{"formula": "α-cristobalite SiO₂(101) with 4.9 ≡Si-OH per nm² (one OH per surface Si bearing it)", "case": "etch step (*NH)3SiF + HF(g) + H2O(g) → (*NH)2SiF2 + *NH2 + H2O(g) (HF breaking the Si-N back bond, with H2O as the proton's relay; NH in place of three of the site's O neighbours), 1.63 nm² surface cell", "xc": "transition-state theory on HSE06-D3(BJ)//r2SCAN+rVV10", "remark": "r2SCAN+rVV10 missed its lab check on barriers; a lower path may exist", "log10 k_ads→TS (s⁻¹) at 25 °C, adsorbed state as reactant": -11.3, "log10 k_ads→TS (s⁻¹) at 250 °C, adsorbed state as reactant": -1.6, "log10 k_ads→TS (s⁻¹) at 600 °C, adsorbed state as reactant": 3.5}
{"formula": "clean Si(001) 2×1", "case": "reaction SiH4(g) → SiH3* + H* (dissociative adsorption; SiH3 goes to the Ge atom and H to the Si atom) at the two atoms of one dimer (bare Si and bare Ge), 2.36 nm² surface cell", "xc": "transition-state theory on rev-vdW-DF2//r2SCAN+rVV10", "remark": "r2SCAN+rVV10 missed its lab check on barriers", "log10 k_ads→TS (k in s⁻¹) at 800 °C": 10.4, "log10 k_ads→TS (k in s⁻¹) at 1000 °C": 10.8}
{"formula": "otherwise chlorine-terminated Si(001)-2×1 surface", "case": "reaction Si3H8(g) → Si2H5* + SiH3* (dissociative adsorption) at the two atoms of one dimer (bare Si and bare Si), 2.36 nm² supercell", "xc": "transition-state theory on rev-vdW-DF2//r2SCAN+rVV10", "remark": "r2SCAN+rVV10 missed its lab check on barriers", "log10 surface reaction rate constant (s⁻¹, from the adsorbed state, 800 °C)": 10.0, "log10 surface reaction rate constant (s⁻¹, from the adsorbed state, 1000 °C)": 10.2}
{"formula": "clean Si(001) 2×1", "case": "reaction BH3(g) → BH2* + H* (dissociative adsorption; BH2 goes to the Sn atom and H to the Si atom) at the two atoms of one dimer (bare Si and bare Sn), 2.36 nm² surface cell", "xc": "transition-state theory on rev-vdW-DF2//r2SCAN+rVV10", "remark": "r2SCAN+rVV10 missed its lab check on barriers", "log10 k_ads→TS (k in s⁻¹) at 400 °C": 11.4, "log10 k_ads→TS (k in s⁻¹) at 600 °C": 11.8, "log10 k_ads→TS (k in s⁻¹) at 800 °C": 12.0, "log10 k_ads→TS (k in s⁻¹) at 1000 °C": 12.2}